- Ir4RhCu2 in Immm: r2SCAN mean distance from Ir to its 12 nearest neighbours 2.671 Å
- LaPd2O4 in I41/a, neutral La vacancy, 28-atom cell: PBEsol density of states within about 0.4 eV of the Fermi level 0.722 states/eV per atom
- hexagonal lead monoxide in P63mc, no. 186, atomically thin sheet, 1 layer: r2SCAN+rVV10 cleavage energy 0.30 J/m2
- hexagonal In6Au4Ba in P-6m2, no. 187, neutral gold vacancy defect (Vac_Au) (8-fold site), 33-atom cell, from the pure elements: optB88-vdW (remark: doubtful: it includes the strain energy of another functional's geometry) formation energy 0.75 eV
- orthorhombic indium(II) sulfide in Pnnm, no. 58: HISS calculated widest gap near the Fermi level 2.556 eV, calculated gap between filled and empty levels 2.556 eV [experiment: band gap = 2.07 eV (β, orthorhombic, indirect)]
- cubic TlLiCs2Cl6 in Fm-3m, no. 225, neutral cesium vacancy defect (Vac_Cs), 30-atom cell: HSE06 calculated widest gap near the Fermi level 3.525 eV, calculated gap between filled and empty levels 0.000 eV, largest spin moment on one atom 0.073 μB
- orthorhombic cadmium diphosphide, substitutional lead impurity at the phosphorus site (Pb_P) (site 2 of 2), 1 in 16: r2SCAN+SOC substitution energy 1.75 eV
- tetragonal Ru2EuAs2 in I4/mmm, no. 139, (101)-oriented surface, 3.9 Å film: PBEsol mean distance to the nearest neighbour 2.523 Å, distance between the film's outermost nuclei 2.918 Å, shortest distance between two atoms 2.358 Å
- rhombohedral InAu6 in R-3, no. 148: v2-sregTM reflectance at 589 nm 67.87 %, refractive index at 589 nm 1.026, extinction coefficient at 589 nm 2.944, refractive index at 193 nm 1.720, extinction coefficient at 193 nm 1.589
- rhombohedral TaSSe in R3m, no. 160, atomically thin sheet, 2 layers: rev-vdW-DF2 density of states within about 0.2 eV of the Fermi level 0.806 states/eV per atom
- orthorhombic CoFe4Mn3 in Pmm2, no. 25: PBEsol (remark: doubtful) energy of mixing from Mn3Fe5 and Mn3Co5 in the Pmm2 structure 0.737 meV/atom, Poisson's ratio (Hill average) 0.231, longitudinal speed of sound in a polycrystal 7.457 km/s, transverse speed of sound in a polycrystal 4.410 km/s, elastic Debye temperature 674.4 K
- BaFe2Si2 in I4/mmm, (101) surface, 15.2 Å film: SOGGA (remark: doubtful) work function 3.55 eV
- β-silyl rubidium: LDA electron effective mass 0.63 m_e
- CoAl11 in P-3m1, neutral B interstitial, 48-atom cell: r2SCAN (remark: doubtful) net spin moment of the cell 3.803 μB
- orthorhombic PbCuK2N6O12 in Fmmm, no. 69, neutral native copper interstitial (Cu_i), 44-atom cell: HSE06 (remark: doubtful: the run may have ended in a false, metastable or unconverged electronic or spin state) density of states within about 0.4 eV of the Fermi level 0.060 states/eV per atom, spin polarisation near the Fermi level -99.98 %, largest spin moment on one atom 0.355 μB
- trigonal FeMn3Se4F4 in P3m1, no. 156: TM magnetic moment 1.20 μB/atom
- hexagonal Tl3CO3F in P63/m, no. 176, substitutional mercury impurity at the thallium site (Hg_Tl), 1 in 12: HSE06 calculated widest gap near the Fermi level 2.048 eV, calculated gap between filled and empty levels 0.000 eV
- tetragonal TaTiSb in I4/mmm, no. 139, neutral titanium vacancy defect (Vac_Ti), 30-atom cell: PBEsol density of states within about 0.4 eV of the Fermi level 0.668 states/eV per atom
- triclinic Na2B2Se7 in P-1, no. 2, neutral boron vacancy defect (Vac_B), 44-atom cell: PBEsol net spin moment of the cell 1 μB, largest spin moment on one atom 0.284 μB
- tetragonal Ir5Mg2B2As in P4/mbm, no. 127: r2SCAN+SOC density of states within about 0.4 eV of the Fermi level 0.242 states/eV per atom
- RbAgH2Br4 in I222, S substituting for Br, 1 in 16: HSE06 calculated widest gap near the Fermi level 2.854 eV, calculated gap between filled and empty levels 1.031 eV, net spin moment of the cell 1 μB, largest spin moment on one atom 0.226 μB
- MgZnRhO4 in Imma, Ir substituting for Rh, 1 in 4: LDA density of states within about 0.4 eV of the Fermi level 0.574 states/eV per atom, spin polarisation near the Fermi level -1.38 %, net spin moment of the cell 0.714 μB, largest spin moment on one atom 0.550 μB
- NiAs-type titanium(II) sulfide, substitutional bromine impurity at the sulfur site (Br_S), 1 in 18: PBEsol substitution energy 2.15 eV
- rhombohedral Fe7Ta6 in R-3m, no. 166: r2SCAN lattice constant a 4.883 Å, lattice constant c 26.92 Å, density 13.23 g/cm³, mean distance to the nearest neighbour 2.571 Å, shortest distance between two atoms 2.429 Å [experiment: a = 4.911, c = 26.98 Å (Fe7W6 type, X-ray diffraction)]